Simulation summary

Q: What does r2SCAN+rVV10 give for ZnSb2(100) surface in Pna2_1?
A: The γ_surf is 0.4 J/m^2.

Task: estimate the r²SCAN result for the (401) surface of Pd2Ga2O7 in C2/m.
Answer: γ_surf 0.6 J/m^2

Task: estimate the r²SCAN result for the (01-11) surface of RbZn2Sb2 in P-3m1.
Answer: γ_surf 0.3 J/m^2

Task: estimate the PBEsol result for CuLiAs(210) surface in F-43m.
Answer: γ_surf 0.7 J/m^2

Q: What does r2SCAN+rVV10 give for the (10-13) surface of Mg2TeSe in P63/mmc?
A: The γ_surf is 0.6 J/m^2.

Q: What does r²SCAN give for Tc2ScSiC(110) surface in Cmcm?
A: The γ_surf is 2.1 J/m^2.

Task: estimate the r2SCAN+rVV10 result for Sn4CaTe5(100) surface in P4/mmm (remark: perhaps lowered by a distortion).
Answer: γ_surf 0.3 J/m^2

Q: What does r²SCAN give for WAl6O12(112) surface in P1 (remark: may be polar)?
A: The γ_surf is 2.0 J/m^2.

Q: What does r2SCAN+rVV10 give for brucite magnesium hydroxide(0001) surface?
A: The γ_surf is 0.3 J/m^2.

Q: What does r²SCAN give for the (001) surface of Cs2LuGaO4 in P1 (remark: may be polar)?
A: The γ_surf is 0.6 J/m^2.

Q: What does r2SCAN+rVV10 give for MoLiOCl2F3(01-2) surface in P-1?
A: The γ_surf is 0.2 J/m^2.

Task: estimate the r²SCAN result for the (10-11) surface of 3R-LiTiS2 in R-3m.
Answer: γ_surf 0.6 J/m^2